{"compound": "Fe₃Al₂Si", "space_group": "P3̄m1", "method": "r²SCAN+SOC", "density of states within about 0.2 eV of the Fermi level [states/eV per atom]": 0.965, "largest spin moment on one atom [μB]": 0.112, "largest orbital moment on one atom, in size [μB]": 0.006}